First-principles data

1. ordered Ga0.5Al0.5P [#160], -2.4% biaxial strain in the (0001) plane: GGA-PBEsol energy relative to the unstrained cell 14.88 meV/atom, mean in-plane stress, positive in tension -4.958 GPa
2. ScIn3 [#221], on the lattice of LaIn3: GGA-PBEsol calculated band gap 0.00 eV
3. MoS2, sheet: GGA-PBEsol electron affinity 4.18 eV
4. CaMg2Pb [P4/mmm]: GGA-PBEsol energy of formation -0.14 eV/atom
5. ordered Mg0.25Zn0.75S [#6], Pm order with 33% unlike pairs: PBE+D4 (remark: doubtful: it includes the strain energy of another functional's geometry) energy relative to the Pmn21 order 4.035 meV/atom
6. YScAlN3 [#156]: r²SCAN volume 11.4 Å³/atom
7. HfTi7Si8 [Pmmm]: GGA-PBE density of states within about 0.4 eV of the Fermi level 0.586 states/eV per atom
8. Ga2NP [#187]: DFT-LDA energy of formation 0.34 eV/atom
9. Sc2MoN2O2 [#187]: MACE-MPA-0 (machine-learned potential) (remark: without LO-TO splitting) top optical phonon 500 cm-1
10. MgCd2ZnO4 [P3m1]: GGA-PBE mean electron mass 0.12 m_e
11. ScBAl2N4 [Pm]: GGA-PBE volume 10.4 Å³/atom
12. 3C-silicon carbide: RPBE energy relative to the Cm structure -739.5 meV/atom
13. RhNiAl2 [P4/mmm], -2.4% biaxial strain in the (001) plane: GGA-PBEsol strain normal to the (001) plane 3.613 %
14. indium monosulfide, 2D sheet: rSCAN mean electron mass 0.38 m_e
15. ordered CdSnS1.5Se0.5 [#6]: DFT-LDA calculated band gap 0.00 eV
16. erbium monosulfide [#216], -2.25% biaxial strain in the (001) plane: GGA-PBE density of states within about 0.2 eV of the Fermi level 2.751 states/eV per atom, mean Fermi velocity 0.680 10⁵ m/s, spin polarisation near the Fermi level -77.33 %, largest spin moment on one atom 2.301 μB, energy relative to the unstrained cell -10.08 meV/atom, mean in-plane stress, positive in tension -0.928 GPa